Simulation summary

## MgAg(10-10) surface [R-3m], film thickness 6.0 Å
DFT (LDA) results
work function: 3.95 eV